Relaxed structures from a DFT study of Ge on Sb's site at the Sb core of the 90° Shockley partial in GaSb (F-43m)

They can include metastable forms and reference structures, such as a clean host or a free molecule. Learned potentials proposed many of the starting structures, and made any amorphous part.

The defect in the dipole's cell (Ga288GeSb287, charge -1), relaxed in r2SCAN:
576
Lattice="21.2393 -21.3152 0.0118 23.7565 21.3152 -0.032 0 0 17.3492" pbc="T T T"
Sb 22.117 -18.209 0.011
Ga 24.592 -17.31 0.01
Sb 24.488 -14.652 0.007
Sb 16.97 -14.644 0.009
Ga 19.478 -13.754 0.012
Ga 26.955 -13.716 0.001
Sb 11.881 -11.097 0.019
Sb 19.443 -11.09 0.008
Sb 26.924 -11.073 -0.001
Ga 21.952 -10.207 0.005
Sb 29.441 -7.552 -0.005
Sb 21.985 -7.547 0.007
Ga 24.493 -6.655 0.002
Ga 31.933 -6.673 0.018
Ga 9.303 -6.62 0.016
Ga 16.984 -6.646 0
Sb 39.196 -4.092 -0.011
Sb 9.212 -3.955 0.018
Sb 24.614 -3.995 0.002
Sb 32.024 -4.024 0.019
Ga 4.145 -3.103 0.017
Ga 19.658 -3.108 0
Ga 27.126 -3.097 -0.005
Sb 20.013 -0.46 0.001
Ga 1.222 0.446 0.034
Sb 38.343 3.047 0.003
Sb 22.856 3.103 -0.003
Sb 15.517 3.234 -0.002
Ga 25.382 4.008 -0.004
Ga 40.832 4.009 -0.011
Ga 17.996 4.056 0.001
Sb 33.097 6.603 0.023
Sb 18.066 6.689 0.005
Sb 25.501 6.666 -0.002
Ga 28.025 7.546 0.002
Ga 35.626 7.521 -0.007
Ga 20.55 7.566 -0.003
Sb 13.125 10.185 -0.017
Sb 20.573 10.212 0.002
Sb 28.063 10.21 -0.002
Ga 15.608 11.054 0.027
Ga 23.06 11.109 -0.008
Ga 30.581 11.097 0.012
Sb 23.021 13.764 -0.009
Sb 30.555 13.767 -0.005
Ga 18.049 14.586 -0.012
Ga 25.513 14.656 -0.012
Sb 25.406 17.313 -0.019
Ga 20.392 18.182 -0.014
Sb 3.767 -0.448 0.098
Ga 8.599 0.429 0.077
Ga 33.091 3.909 0.065
Sb 15.58 13.688 0.071
Ga 34.498 -3.078 0.212
Ga 14.95 0.675 0.341
Ge 34.993 -0.697 0.711
Ga 12.66 0.662 1.338
Sb 37.492 -0.65 1.878
Sb 13.229 -3.859 2.002
Sb 11.878 3.154 2.022
Sb 30.627 -11.097 2.143
Ga 13.174 -6.548 2.093
Ga 15.859 -3.045 2.142
Sb 31.14 -0.501 2.115
Ga 26.286 0.457 2.092
Ga 42.5 0.462 2.141
Ga 7.029 4.054 2.12
Ga 14.288 4.149 2.132
Ga 9.416 7.592 2.095
Ga 24.116 18.193 2.147
Sb 18.382 -18.198 2.176
Ga 20.871 -17.298 2.181
Sb 20.749 -14.644 2.175
Sb 28.189 -14.622 2.152
Ga 15.652 -13.798 2.177
Ga 23.242 -13.757 2.172
Sb 15.651 -11.108 2.17
Sb 23.201 -11.102 2.17
Ga 33.125 -10.281 2.159
Ga 10.623 -10.163 2.192
Ga 18.174 -10.209 2.18
Ga 25.691 -10.203 2.17
Sb 33.115 -7.658 2.164
Sb 25.718 -7.552 2.169
Sb 10.635 -7.464 2.179
Sb 18.213 -7.535 2.186
Ga 20.741 -6.658 2.177
Ga 28.213 -6.671 2.159
Sb 5.454 -3.968 2.195
Sb 20.868 -3.995 2.184
Sb 28.313 -4.017 2.16
Ga 30.807 -3.151 2.171
Ga 37.983 -3.236 2.169
Ga 23.396 -3.094 2.168
Ga 7.962 -3.021 2.23
Sb 16.414 -0.43 2.243
Sb 23.733 -0.444 2.151
Ga 18.907 0.446 2.202
Ga 5.08 0.456 2.249
Sb 4.593 3.1 2.168
Sb 19.149 3.102 2.172
Sb 26.641 3.105 2.151
Ga 36.917 3.851 2.158
Ga 21.646 4 2.169
Ga 29.216 3.962 2.156
Sb 29.298 6.639 2.161
Sb 36.884 6.563 2.152
Sb 21.763 6.656 2.167
Sb 14.351 6.758 2.168
Ga 31.845 7.502 2.205
Ga 16.846 7.564 2.175
Ga 24.262 7.561 2.166
Sb 16.853 10.196 2.19
Sb 24.304 10.221 2.165
Sb 31.869 10.199 2.178
Ga 19.329 11.091 2.171
Ga 26.809 11.115 2.164
Sb 19.287 13.736 2.169
Sb 26.786 13.778 2.16
Ga 21.76 14.637 2.161
Ga 29.294 14.682 2.167
Sb 21.648 17.288 2.151
Sb 23.766 20.851 2.158
Ga 35.582 -6.791 2.275
Sb 34.294 2.97 2.273
Sb 35.546 -4.168 2.36
Sb 7.673 -0.357 2.414
Ga 33.657 0.346 2.469
Sb 12.669 -0.379 3.87
Ga 38.607 0.416 4.132
Ga 12.08 -2.974 4.225
Sb 41.204 -0.464 4.242
Ga 29.894 0.44 4.226
Ga 10.672 4.108 4.22
Sb 10.655 6.737 4.248
Sb 22.125 -18.205 4.348
Ga 24.6 -17.306 4.35
Sb 16.965 -14.66 4.339
Sb 24.48 -14.657 4.342
Ga 19.476 -13.767 4.342
Ga 26.958 -13.767 4.335
Sb 19.446 -11.104 4.34
Sb 26.907 -11.121 4.335
Ga 14.393 -10.161 4.328
Ga 21.955 -10.217 4.339
Ga 29.389 -10.249 4.319
Sb 21.991 -7.558 4.338
Sb 29.384 -7.618 4.329
Sb 14.411 -7.465 4.302
Ga 31.884 -6.84 4.332
Ga 24.494 -6.657 4.335
Sb 31.887 -4.226 4.325
Sb 24.616 -4.001 4.33
Ga 19.623 -3.085 4.349
Ga 27.123 -3.107 4.323
Sb 27.4 -0.454 4.298
Ga 1.243 0.456 4.326
Sb 15.436 3.101 4.276
Sb 22.871 3.104 4.333
Sb 38.308 3.074 4.304
Sb 8.205 3.228 4.323
Ga 17.923 3.985 4.335
Ga 25.399 4.004 4.323
Ga 40.827 3.992 4.301
Sb 18.035 6.639 4.341
Sb 25.517 6.669 4.327
Ga 20.524 7.533 4.334
Ga 35.629 7.502 4.329
Ga 13.127 7.603 4.335
Ga 28.042 7.559 4.325
Sb 13.118 10.225 4.34
Sb 20.559 10.185 4.333
Sb 28.089 10.233 4.327
Ga 23.045 11.093 4.334
Ga 30.612 11.143 4.336
Sb 23.009 13.748 4.33
Sb 30.62 13.833 4.328
Ga 18.048 14.607 4.345
Ga 25.499 14.641 4.326
Sb 25.383 17.297 4.318
Ga 20.401 18.204 4.313
Sb 11.882 -11.111 4.352
Ga 16.958 -6.608 4.352
Ga 9.388 -6.498 4.357
Sb 39.207 -4.063 4.352
Sb 17.048 -3.935 4.363
Sb 9.413 -3.787 4.359
Ga 4.112 -3.117 4.351
Sb 3.753 -0.458 4.351
Sb 19.993 -0.439 4.423
Ga 15.154 0.429 4.391
Ga 22.545 0.453 4.359
Sb 30.443 3.058 4.352
Ga 33.072 3.872 4.445
Sb 33.096 6.576 4.399
Ga 15.618 11.042 4.366
Sb 15.598 13.667 4.404
Ga 34.301 -3.281 4.537
Ga 8.788 0.66 4.689
Sb 33.812 -0.685 5.012
Ga 11.071 0.651 5.692
Sb 31.173 -0.666 6.252
Sb 37.668 -0.503 6.414
Ga 42.479 0.45 6.411
Sb 11.818 3.14 6.369
Ga 9.427 7.575 6.439
Sb 18.353 -18.208 6.508
Ga 20.851 -17.312 6.514
Sb 20.737 -14.654 6.515
Sb 28.187 -14.613 6.52
Ga 23.233 -13.769 6.514
Ga 15.701 -13.749 6.507
Sb 15.674 -11.076 6.492
Sb 23.19 -11.112 6.511
Sb 30.631 -11.103 6.485
Ga 10.624 -10.171 6.521
Ga 18.195 -10.199 6.507
Ga 25.68 -10.219 6.501
Ga 33.117 -10.247 6.521
Sb 25.7 -7.569 6.506
Sb 33.109 -7.622 6.529
Sb 10.634 -7.473 6.522
Sb 18.231 -7.536 6.502
Ga 20.756 -6.658 6.505
Ga 28.194 -6.707 6.5
Ga 13.169 -6.554 6.492
Sb 28.262 -4.064 6.502
Sb 5.427 -4.003 6.509
Sb 20.883 -4 6.501
Sb 13.217 -3.862 6.481
Ga 30.753 -3.265 6.474
Ga 37.959 -3.167 6.507
Ga 23.412 -3.101 6.501
Ga 7.922 -3.049 6.506
Sb 23.762 -0.453 6.514
Ga 26.274 0.474 6.49
Sb 4.593 3.113 6.509
Sb 19.125 3.092 6.507
Sb 26.624 3.119 6.502
Ga 14.304 4.005 6.461
Ga 21.637 3.987 6.498
Ga 29.178 3.999 6.491
Ga 37.038 3.974 6.514
Ga 7.04 4.067 6.519
Sb 21.757 6.648 6.502
Sb 36.949 6.647 6.496
Sb 14.329 6.655 6.483
Sb 29.284 6.664 6.503
Ga 16.815 7.528 6.51
Ga 24.261 7.545 6.496
Ga 31.825 7.535 6.534
Sb 16.84 10.17 6.532
Sb 24.3 10.206 6.499
Sb 31.862 10.219 6.513
Ga 19.323 11.062 6.502
Ga 26.806 11.095 6.496
Sb 19.294 13.707 6.497
Sb 26.774 13.757 6.492
Ga 21.758 14.644 6.496
Ga 29.28 14.652 6.491
Sb 21.651 17.301 6.485
Ga 24.122 18.205 6.487
Sb 23.792 20.868 6.461
Ga 35.597 -6.797 6.582
Ga 15.812 -3.005 6.555
Sb 7.333 -0.434 6.612
Ga 4.852 0.45 6.558
Ga 18.678 0.451 6.582
Sb 34.519 3.046 6.629
Sb 35.563 -4.169 6.652
Sb 16.074 -0.346 6.738
Ga 35.231 0.465 6.926
Sb 11.071 -0.411 8.202
Ga 30.158 0.442 8.542
Ga 38.898 0.431 8.541
Sb 14.445 -7.517 8.638
Ga 11.71 -3.004 8.551
Sb 27.564 -0.457 8.596
Sb 41.382 -0.469 8.624
Sb 30.478 3.087 8.635
Ga 10.686 4.088 8.557
Sb 10.647 6.714 8.607
Ga 13.132 7.558 8.648
Sb 22.115 -18.209 8.686
Ga 24.591 -17.311 8.685
Sb 24.486 -14.654 8.682
Sb 16.971 -14.641 8.683
Ga 19.481 -13.752 8.686
Ga 26.953 -13.719 8.676
Sb 11.882 -11.101 8.693
Sb 19.444 -11.089 8.683
Sb 26.92 -11.077 8.674
Ga 14.405 -10.196 8.666
Ga 21.954 -10.207 8.68
Ga 29.413 -10.207 8.654
Sb 29.429 -7.562 8.67
Sb 21.986 -7.546 8.681
Ga 24.495 -6.655 8.677
Ga 31.921 -6.698 8.692
Ga 9.303 -6.621 8.691
Ga 16.984 -6.647 8.674
Sb 39.203 -4.1 8.654
Sb 9.212 -3.956 8.692
Sb 17.107 -3.985 8.668
Sb 24.617 -3.995 8.677
Sb 31.969 -4.048 8.691
Ga 4.144 -3.102 8.692
Ga 19.659 -3.108 8.674
Ga 27.13 -3.097 8.669
Sb 20.014 -0.46 8.675
Ga 1.22 0.446 8.707
Ga 22.53 0.455 8.657
Sb 8.268 3.108 8.657
Sb 22.857 3.103 8.671
Sb 38.346 3.059 8.675
Sb 15.517 3.235 8.673
Ga 33.082 3.9 8.742
Ga 25.383 4.008 8.669
Ga 40.842 4.013 8.662
Ga 17.995 4.057 8.675
Sb 33.1 6.596 8.696
Sb 18.065 6.69 8.68
Sb 25.502 6.666 8.672
Ga 28.026 7.544 8.675
Ga 35.63 7.516 8.666
Ga 20.55 7.566 8.671
Sb 13.124 10.185 8.658
Sb 20.572 10.213 8.676
Sb 28.064 10.209 8.672
Ga 15.608 11.051 8.702
Ga 23.059 11.109 8.667
Ga 30.583 11.093 8.685
Sb 15.58 13.686 8.746
Sb 23.02 13.765 8.664
Sb 30.555 13.765 8.669
Ga 18.052 14.576 8.66
Ga 25.512 14.657 8.662
Sb 25.406 17.314 8.655
Ga 20.398 18.181 8.658
Sb 3.766 -0.448 8.773
Ga 8.598 0.429 8.752
Ga 34.471 -3.262 8.872
Ga 14.949 0.675 9.015
Sb 34.983 -0.681 9.369
Ga 12.659 0.662 10.012
Sb 37.623 -0.657 10.587
Sb 13.229 -3.86 10.676
Sb 11.878 3.154 10.696
Sb 28.189 -14.622 10.827
Ga 23.243 -13.757 10.847
Sb 15.651 -11.109 10.845
Sb 23.201 -11.101 10.845
Sb 30.627 -11.097 10.819
Ga 33.127 -10.281 10.835
Ga 25.691 -10.203 10.846
Sb 33.115 -7.656 10.843
Sb 25.718 -7.551 10.844
Ga 28.213 -6.672 10.837
Ga 13.174 -6.549 10.768
Sb 28.31 -4.016 10.839
Ga 38.001 -3.272 10.845
Ga 23.397 -3.094 10.843
Ga 15.859 -3.045 10.816
Sb 31.119 -0.499 10.803
Sb 23.733 -0.445 10.825
Ga 26.287 0.458 10.766
Ga 42.5 0.466 10.819
Sb 4.593 3.1 10.843
Sb 19.149 3.102 10.846
Sb 26.641 3.105 10.826
Ga 36.933 3.851 10.843
Ga 21.646 4 10.843
Ga 29.214 3.963 10.835
Ga 7.029 4.054 10.795
Ga 14.288 4.149 10.807
Sb 29.298 6.639 10.836
Sb 36.884 6.563 10.83
Sb 21.763 6.656 10.841
Sb 14.351 6.758 10.843
Ga 9.416 7.591 10.77
Ga 24.262 7.561 10.84
Sb 24.303 10.221 10.839
Ga 19.329 11.09 10.846
Ga 26.809 11.115 10.838
Sb 19.287 13.735 10.845
Sb 26.786 13.778 10.834
Ga 21.761 14.637 10.836
Ga 29.294 14.682 10.84
Sb 21.649 17.289 10.826
Ga 24.116 18.194 10.823
Sb 23.766 20.852 10.834
Sb 18.382 -18.196 10.853
Ga 20.872 -17.297 10.856
Sb 20.749 -14.643 10.851
Ga 15.655 -13.799 10.853
Ga 10.624 -10.166 10.867
Ga 18.175 -10.209 10.854
Sb 10.635 -7.466 10.854
Sb 18.213 -7.535 10.861
Ga 20.742 -6.658 10.852
Sb 5.454 -3.968 10.869
Sb 20.869 -3.995 10.858
Ga 30.807 -3.156 10.869
Ga 7.962 -3.021 10.905
Sb 16.414 -0.43 10.917
Ga 18.907 0.446 10.876
Ga 5.079 0.456 10.924
Ga 31.845 7.498 10.881
Ga 16.846 7.565 10.85
Sb 16.852 10.197 10.867
Sb 31.87 10.196 10.852
Ga 35.589 -6.805 10.957
Sb 34.29 3.002 10.971
Sb 35.555 -4.176 11.069
Sb 7.672 -0.357 11.089
Ga 33.569 0.43 11.32
Sb 12.67 -0.379 12.544
Ga 12.08 -2.974 12.899
Sb 41.212 -0.466 12.923
Ga 29.879 0.444 12.919
Ga 38.627 0.438 12.893
Ga 10.672 4.108 12.895
Sb 10.656 6.737 12.924
Sb 22.125 -18.205 13.024
Ga 24.601 -17.306 13.025
Sb 16.966 -14.657 13.017
Sb 24.48 -14.657 13.017
Ga 19.478 -13.765 13.018
Ga 26.958 -13.766 13.01
Sb 11.882 -11.111 13.028
Sb 19.446 -11.103 13.016
Sb 26.908 -11.12 13.01
Ga 14.393 -10.161 13.003
Ga 21.955 -10.217 13.014
Ga 29.39 -10.248 12.994
Sb 21.991 -7.557 13.013
Sb 29.386 -7.616 13.006
Sb 14.411 -7.466 12.977
Ga 31.886 -6.838 13.012
Ga 24.494 -6.657 13.011
Ga 16.958 -6.608 13.027
Ga 9.388 -6.498 13.031
Sb 31.891 -4.223 13.015
Sb 39.211 -4.07 13.042
Sb 24.614 -4.001 13.007
Sb 17.048 -3.935 13.037
Sb 9.413 -3.788 13.033
Ga 4.111 -3.117 13.025
Ga 19.623 -3.085 13.023
Ga 27.121 -3.108 13.005
Sb 3.752 -0.458 13.026
Sb 27.389 -0.454 12.977
Ga 1.241 0.456 13.004
Ga 22.543 0.453 13.033
Sb 15.437 3.1 12.951
Sb 22.871 3.104 13.007
Sb 30.441 3.061 13.033
Sb 38.311 3.087 12.999
Sb 8.205 3.228 12.998
Ga 17.923 3.985 13.009
Ga 25.399 4.004 12.998
Ga 40.833 3.997 12.983
Sb 18.035 6.639 13.016
Sb 25.517 6.669 13.001
Ga 20.524 7.533 13.008
Ga 35.629 7.502 13.011
Ga 13.128 7.604 13.01
Ga 28.042 7.559 13.001
Sb 13.118 10.226 13.016
Sb 20.559 10.185 13.009
Sb 28.089 10.233 13.001
Ga 15.618 11.042 13.045
Ga 23.045 11.093 13.008
Ga 30.612 11.143 13.01
Sb 23.009 13.749 13.005
Sb 30.62 13.833 13.001
Ga 18.051 14.601 13.023
Ga 25.499 14.641 13
Sb 25.383 17.297 12.994
Ga 20.403 18.199 12.991
Sb 19.992 -0.439 13.097
Ga 15.155 0.429 13.065
Sb 33.093 6.583 13.082
Sb 15.598 13.669 13.092
Ga 34.299 -3.266 13.245
Ga 33.07 3.883 13.159
Ga 8.788 0.661 13.363
Sb 33.832 -0.672 13.799
Ga 11.071 0.651 14.366
Sb 31.155 -0.673 14.938
Sb 11.819 3.14 15.044
Sb 37.624 -0.508 15.118
Ga 42.477 0.449 15.101
Ga 14.304 4.005 15.136
Ga 9.428 7.577 15.114
Sb 23.791 20.867 15.139
Sb 18.354 -18.209 15.188
Ga 20.851 -17.312 15.19
Sb 20.737 -14.654 15.191
Sb 28.188 -14.612 15.195
Ga 15.696 -13.751 15.185
Ga 23.233 -13.769 15.188
Sb 15.672 -11.077 15.168
Sb 23.19 -11.112 15.186
Sb 30.633 -11.101 15.161
Ga 10.624 -10.168 15.196
Ga 18.194 -10.2 15.182
Ga 25.68 -10.219 15.177
Ga 33.118 -10.244 15.197
Sb 25.701 -7.57 15.181
Sb 33.112 -7.62 15.208
Sb 10.634 -7.471 15.196
Sb 18.23 -7.536 15.177
Ga 20.755 -6.658 15.18
Ga 28.194 -6.707 15.178
Ga 13.17 -6.553 15.167
Sb 28.263 -4.065 15.181
Sb 5.427 -4.003 15.183
Sb 20.881 -4 15.176
Sb 13.217 -3.861 15.156
Ga 30.756 -3.274 15.174
Ga 37.952 -3.162 15.188
Ga 23.409 -3.101 15.177
Ga 7.922 -3.049 15.18
Ga 15.812 -3.005 15.229
Sb 23.756 -0.453 15.189
Ga 4.853 0.451 15.232
Ga 26.265 0.475 15.17
Sb 4.594 3.113 15.184
Sb 19.125 3.092 15.181
Sb 26.621 3.119 15.178
Ga 21.637 3.987 15.172
Ga 29.176 4 15.175
Ga 37.02 3.969 15.207
Ga 7.04 4.068 15.194
Sb 21.757 6.648 15.176
Sb 36.945 6.643 15.177
Sb 14.329 6.655 15.158
Sb 29.283 6.666 15.179
Ga 16.816 7.528 15.185
Ga 24.261 7.545 15.171
Ga 31.821 7.543 15.215
Sb 16.841 10.169 15.209
Sb 24.3 10.206 15.173
Sb 31.86 10.225 15.188
Ga 19.323 11.062 15.178
Ga 26.806 11.095 15.171
Sb 19.294 13.707 15.178
Sb 26.774 13.757 15.166
Ga 21.758 14.643 15.171
Ga 29.28 14.653 15.165
Sb 21.651 17.301 15.165
Ga 24.122 18.205 15.162
Ga 35.593 -6.775 15.266
Sb 7.334 -0.433 15.286
Ga 18.678 0.451 15.256
Sb 34.516 3.012 15.323
Sb 35.553 -4.149 15.366
Sb 16.073 -0.346 15.412
Ga 35.197 0.424 15.825
Sb 11.071 -0.411 16.876
Ga 11.711 -3.003 17.226
Ga 30.149 0.44 17.222
Ga 38.872 0.406 17.245
Ga 10.686 4.088 17.232
Ga 14.405 -10.194 17.341
Ga 29.417 -10.198 17.328
Sb 14.445 -7.516 17.313
Sb 17.106 -3.985 17.343
Sb 27.558 -0.456 17.271
Sb 41.367 -0.471 17.304
Ga 22.527 0.456 17.333
Sb 8.268 3.108 17.332
Sb 30.483 3.087 17.311
Sb 10.647 6.715 17.281
Ga 13.132 7.559 17.322
